DFT results

Crystal	Space group	System	Theory	Remark	Result	measured
zincblende Si0.5Ge0.5	#216	-	optB88-vdW	-	calculated E_gap 0.79 eV	Si0.5Ge0.5 (alloy, amorphous): optical gap 1.43 eV (film, hydrogenated a-Si,Ge:H, about 50 at.% Ge, magnetron sputtered, Tauc plot)
Cs2CuAsBr6	#123	at 1.5 GPa	DFT-PBEsol	doubtful	electronic DOS in a window of about ±0.2 eV centered on the Fermi energy 0.174 states/eV per atom	-
Fe2CoPt2	#107	-	DFT-PBE	-	net magnetic moment μ 1.58 μB per atom	-
orthorhombic LaScO3	-	-	DFT-PBEsol	-	energy difference ΔE with respect to the P2/m phase -201.8 meV per atom	-
hcp Y	#194	under uniaxial strain of +0.75% in the [11-20] direction	DFT-r2SCAN	-	lowest optical-branch frequency at the BZ center (negative for an imaginary mode) 86.54 cm^-1	-
ScHO2	#36	at 4 GPa	rev-vdW-DF2	-	calculated E_gap 4.41 eV	-
Ru3Pt2Ni3	#99	-	DFT-PBE	-	calculated E_gap 0.00 eV	-
MgAg2	Cmcm	-	EAM (force field)	-	volume per atom 18.7 Å^3/atom	-
TiNb2N3	#12	ordered C2/m structure	PW91	-	electronic DOS in a window of about ±0.4 eV centered on the Fermi energy 0.447 states/eV per atom	-
Hf2Ti3N5	C2/m	+2.25% uniaxial strain along [001]	DFT-PBE	-	volume per atom 10.7 Å^3/atom	-
cubic perovskite CsMgF3	-	-	DFT-PBE	without LO-TO splitting	highest Γ-point phonon frequency 290 cm^-1	-
LiInHf2O6	#146	under uniaxial strain of +2% in the [0001] direction	WC	-	strain energy 2.295 meV per atom; σ_uniaxial (tensile > 0) 2.986 GPa	-